Simulation summary

## trigonal AlGaNP (11-20) (P3m1, no. 156), 3.5 Å slab
DFT-LDA results
ionisation energy: 5.7 eV

## monoclinic GST (Cm, no. 8), lead incorporated on the antimony sublattice (Pb(Sb)) (site 1 of 2), 1/8 substitution
r2SCAN meta-GGA results
remark: doubtful
ΔE_sub: -0.5 eV

## cubic AgCl6CsRbSb (F-43m, no. 216)
DFT-LDA results
remark: doubtful: the cell and its end members may not have kept one structure
Cs2AgSbCl6–Rb2AgSbCl6 mixing energy (Fm-3m endmembers as reference): 0.221 meV/atom

## β-silicon nitride (0001), 4.4 Å slab
PBE+D3(BJ) results
electron affinity (EA): 4.7 eV
lab value: Si3N4 (amorphous): electron affinity 2.1 eV

## monoclinic HfS2Se2Ti (Pm, no. 6), two-dimensional crystal, 1 monolayer
DFT-LDA results
remark: doubtful
density of states within about 0.2 eV of the Fermi energy: 0.134 states/eV per atom

## trigonal MoSeTe (P-3m1, no. 164), two-dimensional crystal, layer count 2
rev-vdW-DF2 results
⟨d_NN⟩: 2.609 Å
thickness excluding van der Waals radii: 10.45 Å
mean interlayer distance: 7.033 Å

## hexagonal diamond Si (P63/mmc), (11-20) surface, 7.7 Å film, hydrogen-capped
GLLB-SC results
calculated minimum direct band gap: 2.957 eV
lab value: bulk Si (phase not stated): smallest direct gap 3.4 eV (4 K)

## SrCaPCl (P4/mmm), (110) surface, 9.1 Å film
revPBE+D3(BJ) results
electron affinity (EA): 2.1 eV

## orthorhombic titanium cobalt silicide (TiCoSi) (Pnma, no. 62), (100)-oriented surface, 6.1 Å slab
PET-OMat-S (machine-learned potential) results
surface energy σ: 2.5 J m⁻²

## trigonal NbS2Te2W (P3m1, no. 156)
PBE+D3(BJ) results
remark: doubtful
density of states within about 0.4 eV of the Fermi energy: 0.460 states/eV per atom

## orthorhombic CoGePt2Si2Ti3 (Amm2, no. 38)
r2SCAN meta-GGA results
remark: doubtful: the average over energy may be far from the value at the Fermi level itself, and can even change the other way
density of states within about 0.4 eV of the Fermi energy: 0.645 states/eV per atom

## Sc2InN3 (P-3m1), neutral N vacancy (next to 6 Sc), under +3% of biaxial strain in the (0001) plane ({111} on the underlying cubic axes), 24-atom cell
DFT-LDA results
calculated width of the largest electronic gap close to E_F: 0.377 eV
calculated HOMO-LUMO gap: 0.000 eV

## tetragonal tantalum molybdenum nitride (TaMoN) (P4/nmm, no. 129), (100)-oriented surface, 4.6 Å slab
r2SCAN meta-GGA results
workfunction: 4.1 eV

## EuY2Se4 (I-42d), neutral Y vacancy, 28-atom cell, from the pure elements
GGA-PBE results
formation enthalpy: 4.6 eV

## trigonal C2CrMo3N2 (11-20) (P-3m1, no. 164), 4.2 Å slab
GGA-PBEsol results
net spin moment: 0.1 μ_B/atom

## NbO, (110) film, about 8 Å thick, with Sb for the outermost Nb
GGA-PBEsol results
⟨d_NN⟩: 2.051 Å
thickness excluding van der Waals radii: 6.391 Å
nearest-neighbor distance between a substituted site and the rest of the film: 2.116 Å